Simulation summary

- (11-20) Sn2GeSTe2 surface [P3m1, trigonal], 8.4 Å film: r2SCAN meta-GGA (remark: doubtful: it includes the strain energy of another functional's geometry) specific surface energy 0.16 J/m2